Calculated properties

According to PET-OMat-S (machine-learned potential), BaSrFe4P2As2 (space group Amm2) has a bulk modulus of 75 GPa.
According to HSE03, MgPdPtZr (space group F-43m) has a bulk modulus of 144 GPa.
At the PET-MAD-S 1.6 (machine-learned potential) level, GaIr2LaTi (space group I-4m2) shows a bulk modulus of 127 GPa.
At the MACE-MPA-0 (machine-learned potential) level, Ti2TaZrN4 (space group I4/mmm) shows a bulk modulus of 263 GPa.
According to DFT (PBEsol), AgIn2 (space group Fm-3m) has a bulk modulus of 58 GPa.
At the DFT (PBEsol) level, CrRh4CuGa2 (space group P4/mmm) shows a bulk modulus of 223 GPa.
According to DFT (PBEsol), CuInGe2O6 (space group R3) has a bulk modulus of 169 GPa.
At the MACE-MPA-0 (machine-learned potential) level, MoPt8W (space group P4/m) shows a bulk modulus of 288 GPa.
At the MACE-MPA-0 (machine-learned potential) level, As4CdGa2Ge (space group I-42m) shows a bulk modulus of 55 GPa.
According to DFT (PBEsol), Br2Cl4Rb2Se (space group I4/mmm) has a bulk modulus of 14 GPa.
According to PET-MAD-S 1.6 (machine-learned potential), ZrTa2Pd3Zn6 (space group Imm2) has a bulk modulus of 145 GPa.
According to PET-OMAD-S (machine-learned potential), MgHfPd2 (space group Fm-3m) has a bulk modulus of 132 GPa.
At the PET-MAD-S 1.6 (machine-learned potential) level, Bi2CuLiSr2 (space group P-6m2) shows a bulk modulus of 35 GPa.
According to PET-OMAD-S (machine-learned potential), CHfTi2 (space group Cmmm) has a bulk modulus of 118 GPa.
According to PET-OMAD-S (machine-learned potential), Ba2GeHg (space group Fm-3m) has a bulk modulus of 31 GPa.
At the PET-MAD-S 1.6 (machine-learned potential) level, CuIn3Pd2Y3 (space group P-6) shows a bulk modulus of 79 GPa.
According to DFT (PBEsol), F5K4Tl (space group I4) has a bulk modulus of 34 GPa.
According to DFT (PBEsol), NbTa4W5 (space group P4/mmm) has a bulk modulus of 261 GPa.
At the PET-MAD-S 1.6 (machine-learned potential) level, Al4As7In4Sb (space group R3m) shows a bulk modulus of 60 GPa.
At the DFT (PBEsol) level, Mo3PdSe8 (space group R-3) shows a bulk modulus of 119 GPa.
At the DFT (PBEsol) level, Zr5TiSn2 (space group I4/mmm) shows a bulk modulus of 110 GPa.
At the MACE-MPA-0 (machine-learned potential) level, CrPb4 (space group Im-3m) (remark: not the ground state) shows a bulk modulus of 31 GPa.
According to PET-MAD-S 1.6 (machine-learned potential), NOV (space group P2_1/c) has a bulk modulus of 225 GPa.
At the DFT (PBEsol) level, CaCu4Tl (space group F-43m) shows a bulk modulus of 96 GPa.
According to DFT (PBEsol), Br6GeSr (space group Fm-3m) has a bulk modulus of 20 GPa.
At the DFT (PBEsol) level, CrF6Ge (space group R-3) shows a bulk modulus of 19 GPa.
At the PET-OMAD-S (machine-learned potential) level, AlB2-type niobium diboride (space group P6/mmm) shows a bulk modulus of 253 GPa.
At the DFT (PBEsol) level, AlGa3Mg2O8 (space group Cm) shows a bulk modulus of 194 GPa.
At the DFT (PBEsol) level, MgCd2ZnO4 (space group R3m) shows a bulk modulus of 113 GPa.
According to DFT (PBEsol), Mo2PtTa (space group P4_2/mmc) has a bulk modulus of 272 GPa.
According to HSE06 hybrid DFT, W2MoRu (space group Fm-3m) has a bulk modulus of 321 GPa.
At the DFT (PBEsol) level, CaIn2Si2 (space group P-3m1) shows a bulk modulus of 53 GPa.